Calculated properties

Crystal & Space group & System & Functional & Result \\
\hline
MoIr3 & P-6m2 & - & DFT (r2SCAN) & ρλ perpendicular to the c-axis 6.025 10⁻¹⁶ Ω m²; ρλ figure of merit for c-axis transport 8.692 10⁻¹⁶ Ω m² \\
PtTe & P-6m2 & - & DFT (r2SCAN) & ρλ perpendicular to the c-axis 18.51 10⁻¹⁶ Ω m²; ρλ figure of merit for c-axis transport 6.619 10⁻¹⁶ Ω m² \\
tetragonal ZrHfCN & P4/mmm, no. 123 & at the lattice parameters of TiHfCN & DFT (r2SCAN) & ρλ perpendicular to the c-axis 10.96 10⁻¹⁶ Ω m²; ρλ figure of merit for c-axis transport 9.993 10⁻¹⁶ Ω m² \\
γ-titanium monoaluminide & P4/mmm, no. 123 & +3% biaxial strain parallel to (001), zero out-of-plane strain & DFT (PBEsol) & ρλ perpendicular to the c-axis 8.470 10⁻¹⁶ Ω m²; ρλ figure of merit for c-axis transport 10.61 10⁻¹⁶ Ω m²; average of the two in-plane principal stresses (tension taken as positive) 7.112 GPa \\
Mo2RuCu & P4mm & on the lattice of Ti2RuCu & DFT (r2SCAN) & ρλ perpendicular to the c-axis 9.287 10⁻¹⁶ Ω m²; ρλ figure of merit for c-axis transport 10.77 10⁻¹⁶ Ω m² \\
epsilon-ZrH2 & I4/mmm & - & DFT (r2SCAN) & ρλ perpendicular to the c-axis 20.36 10⁻¹⁶ Ω m²; ρλ figure of merit for c-axis transport 19.02 10⁻¹⁶ Ω m² \\
hcp Li & P63/mmc & +1.5% uniaxial strain along [0001] & DFT (PBE) & ρλ perpendicular to the c-axis 9.233 10⁻¹⁶ Ω m²; ρλ figure of merit for c-axis transport 10.38 10⁻¹⁶ Ω m² \\
TaNbMoC2 & R3m & - & DFT (PBEsol) & ρλ perpendicular to the c-axis 9.617 10⁻¹⁶ Ω m²; ρλ figure of merit for c-axis transport 7.375 10⁻¹⁶ Ω m²; ν (Hill average) 0.278; aggregate compressional wave velocity V_P 6.757 km/s; isotropic aggregate V_S 3.744 km/s; Debye temperature Θ_D from the average sound velocity 540.1 K \\
TiN (titanium(III) nitride) & - & [111] axis strained by +2%, remaining dimensions unchanged & DFT (r2SCAN) & ρλ perpendicular to the c-axis 5.972 10⁻¹⁶ Ω m²; ρλ figure of merit for c-axis transport 6.321 10⁻¹⁶ Ω m²; energy difference ΔE with respect to the unstrained lattice 6.125 meV atom⁻¹; uniaxial tensile stress (negative in compression) 10.36 GPa \\
bcc elemental barium & - & ε_[111] = -2.4%, uniaxial & DFT-LDA & ρλ perpendicular to the c-axis 19.41 10⁻¹⁶ Ω m²; ρλ figure of merit for c-axis transport 20.32 10⁻¹⁶ Ω m²; energy difference ΔE with respect to the unstrained lattice 3.543 meV atom⁻¹; uniaxial tensile stress (negative in compression) -0.921 GPa \\
trigonal AlWCO & P3m1, no. 156 & - & DFT (r2SCAN) & ρλ perpendicular to the c-axis 12.46 10⁻¹⁶ Ω m²; ρλ figure of merit for c-axis transport 27.65 10⁻¹⁶ Ω m² \\
C11b Ti2Pd & - & - & DFT (PBEsol) & ρλ perpendicular to the c-axis 10.21 10⁻¹⁶ Ω m²; ρλ figure of merit for c-axis transport 13.80 10⁻¹⁶ Ω m² \\
tetragonal WMoC & I-4m2, no. 119 & - & DFT (PBEsol) & ρλ perpendicular to the c-axis 11.24 10⁻¹⁶ Ω m²; ρλ figure of merit for c-axis transport 12.04 10⁻¹⁶ Ω m²; ν (Hill average) 0.249; aggregate compressional wave velocity V_P 6.567 km/s; isotropic aggregate V_S 3.798 km/s; Debye temperature Θ_D from the average sound velocity 546.2 K \\
hexagonal close-packed titanium & - & -1.2% (0001) biaxial strain & DFT-LDA & ρλ perpendicular to the c-axis 12.94 10⁻¹⁶ Ω m²; ρλ figure of merit for c-axis transport 9.460 10⁻¹⁶ Ω m² \\
trigonal AuAg2In & P-3m1, no. 164 & - & DFT (PBE) & ρλ perpendicular to the c-axis 8.824 10⁻¹⁶ Ω m²; ρλ figure of merit for c-axis transport 12.26 10⁻¹⁶ Ω m² \\
trigonal RuIr & P-3m1, no. 164 & - & DFT (r2SCAN) & ρλ perpendicular to the c-axis 4.898 10⁻¹⁶ Ω m²; ρλ figure of merit for c-axis transport 5.669 10⁻¹⁶ Ω m² \\
Rb & I4/mmm & - & DFT (r2SCAN) & ρλ perpendicular to the c-axis 26.42 10⁻¹⁶ Ω m²; ρλ figure of merit for c-axis transport 26.32 10⁻¹⁶ Ω m²; total energy with respect to the body-centered cubic phase -0.20 meV atom⁻¹ \\
ε-hafnium(II) hydride & - & +0.8% (001) biaxial strain & DFT (PBEsol) & ρλ perpendicular to the c-axis 19.56 10⁻¹⁶ Ω m²; ρλ figure of merit for c-axis transport 18.34 10⁻¹⁶ Ω m²; energy difference ΔE with respect to the unstrained lattice 0.701 meV atom⁻¹; average of the two in-plane principal stresses (tension taken as positive) 1.622 GPa \\
tetragonal RuCuAl & I4mm, no. 107 & at the lattice parameters of NiCuAl & DFT (r2SCAN) & ρλ perpendicular to the c-axis 5.993 10⁻¹⁶ Ω m²; ρλ figure of merit for c-axis transport 12.13 10⁻¹⁶ Ω m² \\
fcc Ir & Fm-3m & +2.4% uniaxial strain along [001] & DFT (r2SCAN) & ρλ perpendicular to the c-axis 3.862 10⁻¹⁶ Ω m²; ρλ figure of merit for c-axis transport 3.619 10⁻¹⁶ Ω m²; energy difference ΔE with respect to the unstrained lattice 12.53 meV atom⁻¹; uniaxial tensile stress (negative in compression) 11.65 GPa \\
Na2Zn & I4/mcm & - & DFT (PBEsol) & ρλ perpendicular to the c-axis 23.06 10⁻¹⁶ Ω m²; ρλ figure of merit for c-axis transport 8.886 10⁻¹⁶ Ω m²; ν (Hill average) 0.263; aggregate compressional wave velocity V_P 3.598 km/s; isotropic aggregate V_S 2.039 km/s; Debye temperature Θ_D from the average sound velocity 228.5 K \\
AlB2-type magnesium diboride & P6/mmm, no. 191 & - & DFT (PBEsol) & ρλ perpendicular to the c-axis 8.372 10⁻¹⁶ Ω m²; ρλ figure of merit for c-axis transport 10.46 10⁻¹⁶ Ω m² \\
Cu (copper) & - & +1.5% (001) biaxial strain & RPBE & ρλ perpendicular to the c-axis 6.929 10⁻¹⁶ Ω m²; ρλ figure of merit for c-axis transport 7.033 10⁻¹⁶ Ω m²; energy difference ΔE with respect to the unstrained lattice 0.692 meV atom⁻¹; average of the two in-plane principal stresses (tension taken as positive) 0.923 GPa \\
tetragonal In (indium metal) & I4/mmm, no. 139 & at 0.5 gigapascals & DFT (PBE) & ρλ perpendicular to the c-axis 7.225 10⁻¹⁶ Ω m²; ρλ figure of merit for c-axis transport 7.819 10⁻¹⁶ Ω m² \\
Y2C & R-3m & - & DFT (PBEsol) & ρλ perpendicular to the c-axis 14.05 10⁻¹⁶ Ω m²; ρλ figure of merit for c-axis transport 34.52 10⁻¹⁶ Ω m² \\
B2 ruthenium monoaluminide & - & -3% biaxial strain parallel to (001), zero out-of-plane strain & DFT (PBE) & ρλ perpendicular to the c-axis 5.359 10⁻¹⁶ Ω m²; ρλ figure of merit for c-axis transport 5.557 10⁻¹⁶ Ω m²; energy difference ΔE with respect to the unstrained lattice 39.12 meV atom⁻¹; average of the two in-plane principal stresses (tension taken as positive) -16.49 GPa \\
tetragonal Ti2HfCN2 & I4/mmm, no. 139 & - & DFT (PBEsol) & ρλ perpendicular to the c-axis 8.621 10⁻¹⁶ Ω m²; ρλ figure of merit for c-axis transport 7.944 10⁻¹⁶ Ω m²; ν (Hill average) 0.209; aggregate compressional wave velocity V_P 7.986 km/s; isotropic aggregate V_S 4.841 km/s; Debye temperature Θ_D from the average sound velocity 730.9 K \\
hexagonal CdPd & P-6m2, no. 187 & - & DFT (PBEsol) & ρλ perpendicular to the c-axis 9.290 10⁻¹⁶ Ω m²; ρλ figure of merit for c-axis transport 11.08 10⁻¹⁶ Ω m² \\
cubic lanthanum dihydride & - & -1.5% (001) biaxial strain & DFT (PBEsol) & ρλ perpendicular to the c-axis 16.18 10⁻¹⁶ Ω m²; ρλ figure of merit for c-axis transport 17.36 10⁻¹⁶ Ω m²; energy difference ΔE with respect to the unstrained lattice 1.760 meV atom⁻¹; average of the two in-plane principal stresses (tension taken as positive) -1.263 GPa \\
hR3-calcium disilicide & - & - & DFT (r2SCAN) & ρλ perpendicular to the c-axis 49.78 10⁻¹⁶ Ω m²; ρλ figure of merit for c-axis transport 48.47 10⁻¹⁶ Ω m² \\
β-Sn & I41/amd & +4.5% biaxial strain in the (001) plane & DFT (r2SCAN) & ρλ perpendicular to the c-axis 7.924 10⁻¹⁶ Ω m²; ρλ figure of merit for c-axis transport 9.758 10⁻¹⁶ Ω m²; energy difference ΔE with respect to the unstrained lattice 30.91 meV atom⁻¹; average of the two in-plane principal stresses (tension taken as positive) 3.649 GPa \\
rock-salt NbC & Fm-3m & +3% biaxial strain in the (001) plane & DFT (PBEsol) & ρλ perpendicular to the c-axis 7.384 10⁻¹⁶ Ω m²; ρλ figure of merit for c-axis transport 7.048 10⁻¹⁶ Ω m²; energy difference ΔE with respect to the unstrained lattice 44.84 meV atom⁻¹; average of the two in-plane principal stresses (tension taken as positive) 20.05 GPa \\